DFT results

crystal	symmetry	system	method	remark	result
a-InGaZnO<sub>4</sub> (cooling rate 270 K/ps)	-	O atom (bonded to 3 In at 2.07 to 2.13 Å), quenched sample no. 1, free of defects	r2SCAN	such values missed their lab check; a learned potential made the glass	¹⁷O C_Q 4.74 MHz; electric field gradient asymmetry parameter 0.21
the reaction acac* + O* → CH3C(O)CHC(CH2)O* + OH* on Pt(111)	-	acac: acetylacetonate	RPBE//rev-vdW-DF2	not checked against measurements	reaction energy with each species adsorbed separately -0.21 eV
gas-phase dissociation mmp → CH3OCH2C(O)CH3 + CH3	-	parent molecule: 1-methoxy-2-methyl-2-propoxyl radical	r2SCAN-D4//ωB97X-D3(BJ)	not checked against measurements	energy required to break the bond at T = 0 K 0.25 eV
hydrogen-covered silicon (001)-2×1 surface containing nonrebonded SB steps	-	reaction Si2H6(g) + H* → SiH3* + SiH4(g) (exchange with a surface group; the molecule's Si atom gives one of its own H atoms to the leaving group, and takes the surface's) at a surface Si atom at a step's edge, 4.73 nm² simulation cell	transition-state theory on ωB97M-V//r2SCAN+rVV10	not checked against measurements	lg(k/s⁻¹), adsorbed state → TS, at 800 °C 4.0; lg(k/s⁻¹), adsorbed state → TS, at 1000 °C 5.3
gallium arsenide GaAs	-	Sb atom occupying a Ga lattice site, chemical potentials referenced to the elemental phases	rev-vdW-DF2 with HSE06 band edges	not checked against measurements	midgap formation energy 2.38 eV; favored charge state for the Fermi level at the gap center 1 e
Si substituting for Ir at the Σ3 (112)[1-10] symmetric tilt grain boundary in CsCl-type IrAl	-	substituting for Ir 1.4 Å from the boundary plane, one solute atom per 0.88 nm²	r2SCAN	not checked against measurements	energy of the segregated solute minus that of the solute on a substitutional site in bulk IrAl -1.14 eV
the gas-phase ion-pair formation e⁻ + W(NtBu)2(NMe2)2 → W(NtBu)2(NMe2)⁺ + NMe2⁻ + e⁻	-	-	r2SCAN-D4//ωB97X-D3(BJ)	not checked against measurements	thermochemical threshold at 0 K 9.53 eV
Ru(0001) with a quarter monolayer of atomic oxygen adsorbed at hcp hollows in a (2×2) arrangement	-	surface O atom (bonded to 3 Ru, and to Al of the adsorbate; 0.1 Å above the adsorbate-free surface's top heavy atom) beside intact adsorbed AlMe2Cl, surface concentration Γ = 0.99 nm⁻²	PBEsol ΔSCF on r2SCAN+rVV10 geometries	its lab check passed, but had no case like this	O 1s binding energy (referenced to the Fermi level, calibrated to one measured line) 530.92 eV
loss of hydrogen to the surface, cyclo[CH(SiH)CHCHCHCH]* → cyclo[CH(Si)CHCHCHCH]* + H*, on Si-terminated C54-TiSi<sub>2</sub>(111)	-	-	rev-vdW-DF2	-	Si-H bond length in the transition state (breaking bond) 2.11 Å; abs(ν<sub>imag</sub>) at the TS, rigid slab 587 1/cm; Q<sub>ads</sub>^TS (Bader, net) -0.54 e; ZPE correction to the forward barrier -0.08 eV
amorphous HfO2 with 6.7 OH per nm²	-	reaction C5H13O2Si* + H2O → C5H14O3Si + H* at a full inhibitor layer of trimethoxy(propyl)silane (bound by Si(nPr)(OMe)3 + H* → SiC5H13O2* + CH4O; 2.5 per nm²), 1.19 nm² cell	HSE06-D3(BJ)//r2SCAN+rVV10	r2SCAN+rVV10 missed its lab check on layers' densities and losses; a higher saddle may lie on the way; one patch of a glass that a learned potential made	activation barrier relative to the adsorbed state 1.47 eV; transition-state level, with the zero of energy at the separated reactants 0.89 eV
amorphous SiO<sub>2</sub> (OH/Si = 1/6, modeled as Si<sub>36</sub>O<sub>75</sub>H<sub>6</sub>)	-	reaction Si-OH + NH3 → Si-NH2 + H2O of one molecule with one Si-OH bond, attack on the Si of one SiO4 unit, at a 1.62 Å bond selected for a low-lying product, leaving O attached to 1 H and 1 Si at an angle of 114°	transition-state theory on r2SCAN+rVV10	not checked against measurements; the glass is a bond-switching model; other bonds change too; may be several orders of magnitude too high; the highest of 2 saddles; no tunnelling or back reaction	base-10 logarithm of the per-bond reaction rate in s⁻¹ under equilibrium with the gas phase (p = 1 bar, T = 25 °C) -14.8
wurtzite ZnO	P63mc	K on Zn's site, charge -1, atom: O with 3 Zn at 1.90 to 1.91 Å and 1 K at 2.42 Å, 2.4 Å from the defect	r2SCAN	-	ground-state q<sub>Bader</sub>(O) -1.28 e; Bader charge difference Δq of O (defective minus pristine crystal) -0.01 e
wurtzite GaN	P63mc	interstitial Cu, charge +1, no free-carrier scattering, 1e20 defects/cm³	PBEsol (partly with r2SCAN force constants) + T-matrix and Boltzmann transport	the same calculation in r2SCAN missed its lab check on dopants that give free carriers; the defect's scattering is probably a little low	phonon thermal conductivity normal to the c-axis at 300 K 105 W/mK; c-axis lattice thermal conductivity κ<sub>L</sub> at 300 K 101 W/mK
hydrogenated amorphous SiCN with 39 atomic percent hydrogen (simulated as Si<sub>36</sub>N<sub>22</sub>C<sub>28</sub>H<sub>54</sub>)	-	one NH3 molecule, at rest in the lowest-energy site of one cell, centered 2.35 Å from the nearest atom of the pristine glass, shortest contact N–H 2.24 Å	r2SCAN+rVV10	the glass is a bond-switching model	harmonic wavenumber ν̃ of the highest-frequency guest mode in a rigid glass matrix 3550 1/cm; 2nd largest harmonic wavenumber of the guest species with the host immobilized 3540 1/cm; guest harm. vib. freq. (3rd highest, glass fixed) 3420 1/cm; 4th highest harmonic vibrational wavenumber of the guest in the rigid glass 1640 1/cm; 5th highest harmonic vibrational wavenumber of the guest in the rigid glass 1630 1/cm; 6th highest harmonic vibrational wavenumber of the guest in the rigid glass 1070 1/cm
hydroxylated α-Al<sub>2</sub>O<sub>3</sub> substrate, (0001) face, bridging OH site density 15.3 nm⁻²	-	reaction O-H* + ZrCl4 → O-ZrCl3* + HCl (first ligand exchange), 1.37 nm² simulation cell	r2SCAN+rVV10	this method missed its lab check on barriers; other bonds change too	reverse barrier height with respect to the products in their adsorbed state 0.84 eV
bare TiN(100)	-	butanethiol adsorbed, 1.16 nm² cell	transition-state theory on rev-vdW-DF2//r2SCAN+rVV10	not checked against measurements	Arrhenius activation energy for molecular desorption (250 °C) 0.83 eV; log10 of the molecular desorption rate constant in s⁻¹ at 150 °C 7.6; log10 of the molecular desorption rate constant in s⁻¹ at 250 °C 9.6; log10 of the molecular desorption rate constant in s⁻¹ at 350 °C 10.8; log10 of the molecular desorption rate constant in s⁻¹ at 450 °C 11.7
amorphous In-Ga-O with In:Ga = 1:5	-	O atom (bonded to 1 In and 2 Ga; 3.47 Å from the defect) at interstitial H (charge -1; as a hydroxyl; nearest metals Ga at 2.4 Å, Ga at 2.4 Å, In at 2.5 Å, In at 2.6 Å and Ga at 3.0 Å)	LAK on r2SCAN geometries	such values missed their lab check; a learned potential made the glass; metals trap two of the electrons, and in HSE06 such forms are almost never as stable as charge +1	¹⁷O C_Q 5.64 MHz
Al3V	I4/mmm	Al vacancy, site of multiplicity 4 and symmetry -4m2, D022 structure	PBEsol + dilute-defect thermodynamics with r2SCAN vibrations	the same calculation in r2SCAN missed its lab check on diffusion in compounds	log₁₀ of the thermal-equilibrium defect concentration per lattice site at 400 °C at exact stoichiometry -14.4; log10 c<sub>eq</sub> (per lattice site) at 400 °C, Al-rich by 0.2 at.% -16.5; log10 c<sub>eq</sub> (per lattice site) at 400 °C, V-rich by 0.2 at.% -12.8
tungsten silicide WSi<sub>2</sub>	I4/mmm	C11b-type, sheared along [100] on the (013) plane, remaining stresses relaxed to zero	r2SCAN	this method missed its lab check	ideal shear strength (ISS) taken as the first peak in true stress 30.3 GPa; ratio of ideal shear strength to shear modulus 0.137
amorphous organosilicate dielectric (SiCOH) averaging 0.33 methyl groups per silicon atom (simulated as Si<sub>30</sub>C<sub>10</sub>O<sub>55</sub>H<sub>30</sub>)	-	reaction Si-CH3 + H2O → Si-OH + CH4 of one molecule with one Si-CH3 bond, prior to cleavage of a single 1.83 Å Si–C bond chosen for a low-lying transition state, molecule next to it, target Si bearing 3 O and 1 C, departing C bearing 3 H and 1 Si at 110°, 111° and 112° to that bond	r2SCAN+rVV10	the glass is a bond-switching model	Bader charge on the attacked Si atom 3.14 e; partial charge (Bader) on the leaving C -0.73 e; Bader charge of the molecule-derived O -1.29 e; Bader charge q(H) of the transferred atom 0.65 e
polar orthorhombic ZrO<sub>2</sub> (space group 29) with cation-site Mg at 3.12% and compensating O vacancies on 1.56% of the O sublattice	-	ε<sub>xx</sub> = ε<sub>yy</sub> = +2% referred to the polar phase's (001) plane, this phase's own lowest-energy orientation, one SQS realization, Zr<sub>31</sub>MgO<sub>63</sub>	r2SCAN	not checked against measurements	minimum pseudocubic lattice parameter 5.018 Å; intermediate pseudo-cubic cell parameter 5.171 Å; length of the longest pseudocubic cell edge 5.383 Å
gallium antimonide GaSb	-	C atom occupying a Ga lattice site, at the chemical-potential limit giving the lowest formation energy, Δμ(C) = 0 eV, Δμ(Ga) = -0.42 eV (elemental references)	r2SCAN+rVV10 with HSE06 band edges	an unsure finite-size correction; a lower state may be missing; not checked against measurements	formation energy in the 0 charge state with the Fermi level at the valence band maximum 4.11 eV; midgap formation energy 4.11 eV
gaseous InHCl	-	name: chlorohydridoindium	ωB97X-D3(BJ)	-	harmonic wavenumber of normal mode 1 of 3 in order of increasing frequency 352 1/cm; harmonic wavenumber of normal mode 2 of 3 in order of increasing frequency 434 1/cm; harmonic wavenumber of normal mode 3 of 3 in order of increasing frequency 1626 1/cm
an isolated pair of neutral Rh and Ta atoms	-	lowest electronic state found, relative to the separate atoms	scalar-relativistic r2SCAN	not checked against measurements	interaction energy at a separation of 0.8 Å 633.9 eV; interaction energy at a separation of 0.9 Å 370.3 eV; interaction energy at a separation of 1 Å 219.0 eV
CHCHCHCHCHO(a) → CCHCHCHCHO(a) + H(a) on the Ni(111) facet	-	-	rev-vdW-DF2	this method missed its lab check	activation barrier relative to the adsorbed reactant 0.63 eV
substitutional Sn on an In site with added H near the amorphous HfO<sub>2</sub>/amorphous In<sub>2</sub>O<sub>3</sub> interface	-	3.0 Å into the a-In<sub>2</sub>O<sub>3</sub> from interface 1	HISS	one site in one model; shallow levels aren't counted; includes a wider rearrangement of the stack	stable charge state q at E<sub>F</sub> = E<sub>V</sub> (amorphous In<sub>2</sub>O<sub>3</sub>) 4 e; stable charge state with the Fermi level at the conduction band minimum of a-In<sub>2</sub>O<sub>3</sub> 2 e
amorphous In-Ga-Zn oxide (In:Ga:Zn = 1:3:6)	-	Zn atom (bonded to 4 O; 3.01 Å from the defect) at interstitial H (charge -1; as H on metal; nearest metals Zn at 1.6 Å, Zn at 1.7 Å, Ga at 2.3 Å, Zn at 2.9 Å and Zn at 3.0 Å)	r2SCAN	such values missed their lab check; a learned potential made the glass; usually not the lowest form at this charge	⁶⁷Zn quadrupolar coupling constant C_Q 19.4 MHz; electric field gradient asymmetry parameter 0.64
zinc-blende Si<sub>0.5</sub>Ge<sub>0.5</sub>	-	defect pair of a Ge vacancy and a Sb atom occupying a Si lattice site, atomically ordered alloy, net magnetization 0 μB/cell (q = -1), 1 μB/cell (q = -2)	HISS	it has rearranged away from the named sites; the same atoms are lower as another defect; a lower electronic state was found; such values missed their lab check	vertical transition energy for radiative electron capture, initial charge state -1 0.27 eV; vertical photoionization energy for electron emission from charge state -2 0.67 eV; vertical emission energy for radiative hole capture at charge state -2 0.68 eV; vertical excitation energy from the VBM to the defect level, initial charge state -1 1.08 eV
the aqueous cleavage of the Si-O bond of SiF3-OSi(OH)3 (a cluster model of SiO2) by H2SO4	-	3 further explicit waters, etchant at 1 mol/L, its parts already together, associative path	PBE0-D3(BJ)/SMD//B3LYP-D4	this method missed its lab check	Gibbs free energy change from the separated reactants to the product complex at 25 °C 37.7 kJ/mol
3C-SiC (F-43m) at a substitutional As doping level of 7.6×10²⁰/cm³ (1.56% of Si sites)	-	periodic neutral impurities, r2SCAN lattice of the undoped host, spin-orbit coupling neglected	HSE06 on r2SCAN geometries	this method missed its lab check	calculated bandgap shift upon doping, measured between the host-like band edges -0.037 eV
isolated Ni⁰–Zn⁰ atom pair	-	unrestricted formalism, lowest electronic state obtained	scalar-relativistic Hartree-Fock	unlike r2SCAN's	net unpaired electron count at an internuclear distance of 0.8 Å 4; net unpaired electron count at an internuclear distance of 1.1 Å 2; net unpaired electron count at an internuclear distance of 1.2 Å 2; net unpaired electron count at an internuclear distance of 1.3 Å 2; net unpaired electron count at an internuclear distance of 1.4 Å 2; net unpaired electron count at an internuclear distance of 1.5 Å 2
reaction ScCl3* + H* → ScCl2* + HCl* on Al/Sc-terminated Al3Sc(111) precovered with 10.3 H per nm²	-	periodic surface cell of 1.16 square nanometres	harmonic transition-state theory on r2SCAN+rVV10//rev-vdW-DF2	the same calculation in rev-vdW-DF2 missed its lab check on clean surfaces' barriers; the barrier may be far too high, as the path may not begin at the reactant's lowest pose; the layer rearranges into a higher form than its reference, and a lower one may exist; the saddle is mainly another motion than the bond's breaking; may be too fast, as any rise to the separated fragments isn't counted	log10 of the site-normalized forward rate constant in s⁻¹ at unit coverages, 200 °C -13.5; log10 of the site-normalized forward rate constant in s⁻¹ at unit coverages, 300 °C -8.5; log10 of the site-normalized forward rate constant in s⁻¹ at unit coverages, 400 °C -4.9